Task: estimate the DFT (r2SCAN) result for Cl substituting for F in Rb2NaTiF6 in Fm-3m (1 in 24) (remark: doubtful: the cells may differ in a second way, such as a distortion that only some of them made, so their differences needn't come from the stated change).
Answer: DOS near E_F (about ±0.4 eV) 0.186 states/eV per atom

Q: What does hybrid DFT (HSE06) give for N-site O (next to 2 Nb and 4 Ti) in Ti3Nb2C2N3 in No. 139 (substituted fraction x = 1/15)?
A: The DOS near E_F (about ±0.4 eV) is 0.300 states/eV per atom.

Q: What does DFT-PBEsol give for a neutral Ga self-interstitial in Ga6Al2N5P3 in No. 8 (cell size N_atoms = 32)?
A: The DOS near E_F (about ±0.4 eV) is 0.136 states/eV per atom.

Task: estimate the optB88-vdW result for Ge7C in No. 215.
Answer: DOS near E_F (about ±0.4 eV) 0.099 states/eV per atom

Q: What does TM give for La6Ge2AsTe3 in No. 2?
A: The DOS near E_F (about ±0.4 eV) is 0.286 states/eV per atom.

Q: What does DFT (r2SCAN) give for V15SiAl8C8 in No. 156?
A: The DOS near E_F (about ±0.4 eV) is 0.523 states/eV per atom.

Q: What does MS2 give for Mg-site Li in barium magnesium germanide BaMg2Ge2 in No. 139 (substituted fraction x = 1/10)?
A: The DOS near E_F (about ±0.4 eV) is 0.260 states/eV per atom.

Task: estimate the DFT (r2SCAN) result for the Fe-Ir-Ga compound Fe6IrGa in No. 166.
Answer: DOS near E_F (about ±0.4 eV) 0.475 states/eV per atom, near-E_F spin polarization -26.19 % and maximum site-projected spin moment 3.028 μB

Task: estimate the hybrid DFT (HSE06) result for the neutral Pt vacancy (4-fold site) in LaPt6Ge3Si in No. 187 (cell size N_atoms = 33).
Answer: DOS near E_F (about ±0.4 eV) 0.293 states/eV per atom

Task: estimate the HSEsol result for the barium arsenide Ba4As in No. 87.
Answer: DOS near E_F (about ±0.4 eV) 0.770 states/eV per atom

Q: What does mBEEF give for Mg-site Ag (next to 6 Mg and 8 Y) in Mg-Y-Ga compound Mg3Y4Ga in No. 123 (substituted fraction x = 1/12)?
A: The DOS near E_F (about ±0.4 eV) is 0.803 states/eV per atom.

Task: estimate the r²SCAN+D3(BJ)-ATM result for La-site Ca in Ba-Mg-La compound Ba3Mg4La in No. 123 (substituted fraction x = 1/4).
Answer: DOS near E_F (about ±0.4 eV) 0.925 states/eV per atom

Task: estimate the r²SCAN+SOC result for Al-site Cd in Pt-Pd-Ag-Al compound PtPdAgAl in No. 99 (substituted fraction x = 1/8).
Answer: DOS near E_F (about ±0.4 eV) 0.259 states/eV per atom

Task: estimate the DFT (r2SCAN) result for In-site Sn (site 1 of 7) in Ti-In compound Ti5In11 in No. 99 (substituted fraction x = 1/22).
Answer: DOS near E_F (about ±0.4 eV) 0.511 states/eV per atom

Q: What does DFT (r2SCAN) give for a neutral B interstitial in Hf3C2Sn in P63/mmc (36-atom cell)?
A: The DOS near E_F (about ±0.4 eV) is 0.280 states/eV per atom.

Task: estimate the DFT-PBEsol result for O-site Cl (site 2 of 4) in beta-copper(II) orthovanadate (substituted fraction x = 1/16) (remark: not the ground state).
Answer: DOS near E_F (about ±0.4 eV) 0.291 states/eV per atom, near-E_F spin polarization -42.13 %, total spin magnetic moment of the cell 4.913 μB and maximum site-projected spin moment 0.556 μB

Q: What does HISS give for ordered Hf0.5Ti0.5N in No. 194?
A: The DOS near E_F (about ±0.4 eV) is 0.045 states/eV per atom.

Task: estimate the HISS result for the hafnium titanium nitride HfTi4N in No. 2.
Answer: DOS near E_F (about ±0.4 eV) 0.457 states/eV per atom

Q: What does DFT (r2SCAN) give for Co-site Ag (12-fold site) in Co-Al compound Co2Al5 in No. 194 (substituted fraction x = 1/8)?
A: The DOS near E_F (about ±0.4 eV) is 0.279 states/eV per atom.

Q: What does DFT (r2SCAN) give for Rh substituting for Co in NbCoB2 in Pnma (1 in 8)?
A: The DOS near E_F (about ±0.4 eV) is 0.500 states/eV per atom.

Task: estimate the revTPSS result for Pd-site Au (next to 3 Pb and 6 Yb) in Yb-Pd-Pb compound YbPdPb in No. 189 (dopant: Au, 5.56%).
Answer: DOS near E_F (about ±0.4 eV) 0.475 states/eV per atom

Q: What does EV93 give for a neutral O interstitial in Pt-Pd-Cu compound PtPd14Cu in No. 38 (cell size N_atoms = 48)?
A: The DOS near E_F (about ±0.4 eV) is 1.603 states/eV per atom.

Q: What does DFT (r2SCAN) give for a neutral Ir-on-Ga antisite (11-fold site) in ZrIrGa5 in P4/mmm (28-atom cell)?
A: The DOS near E_F (about ±0.4 eV) is 0.318 states/eV per atom.

Q: What does DFT (LDA) give for neutral antisite Y on the Cu sublattice (9-fold site) in Y-Cu-Zn compound YCu2Zn in No. 62 (cell size N_atoms = 32)?
A: The DOS near E_F (about ±0.4 eV) is 0.542 states/eV per atom.

Q: What does r²SCAN+SOC give for tetra-auricupride (AuCu)?
A: The DOS near E_F (about ±0.4 eV) is 0.297 states/eV per atom.

Q: What does BEEF-vdW give for In-site Zn in Pt-In compound Pt4In in No. 15 (substituted fraction x = 1/6)?
A: The DOS near E_F (about ±0.4 eV) is 0.698 states/eV per atom.

Q: What does DFT (r2SCAN) give for the neutral Pt vacancy (next to 2 Cr, 8 Pt and 2 Sb) in chromium platinum antimonide CrPt6Sb in No. 123 (cell size N_atoms = 32)?
A: The DOS near E_F (about ±0.4 eV) is 0.786 states/eV per atom, the near-E_F spin polarization is 44.90 %, the total spin magnetic moment of the cell is 14.76 μB and the maximum site-projected spin moment is 3.404 μB.

Task: estimate the hybrid DFT (HSE06) result for neutral antisite Rh on the Sn sublattice in yttrium rhodium tin phosphide YRh5SnP2 in No. 123 (cell size N_atoms = 36).
Answer: DOS near E_F (about ±0.4 eV) 0.441 states/eV per atom

Q: What does rVV10 give for V substituting for Ti in 1T-TiS2 in P-3m1 (1 in 9)?
A: The DOS near E_F (about ±0.4 eV) is 0.332 states/eV per atom, the near-E_F spin polarization is 29.94 %, the total spin magnetic moment of the cell is 1.036 μB and the maximum site-projected spin moment is 0.845 μB.

Task: estimate the DFT (r2SCAN) result for Pb substituting for As (site 2 of 3) in Sr2PtCu3As4 in P-4m2 (25% Pb).
Answer: DOS near E_F (about ±0.4 eV) 0.333 states/eV per atom

Q: What does MS0 give for Pd-site Au (4-fold site) in palladium silicide (Pd2Si) in No. 157 (substituted fraction x = 1/18)?
A: The DOS near E_F (about ±0.4 eV) is 0.167 states/eV per atom.

Task: estimate the TPSS result for Nb3V2Ru3 in Amm2.
Answer: DOS near E_F (about ±0.4 eV) 0.948 states/eV per atom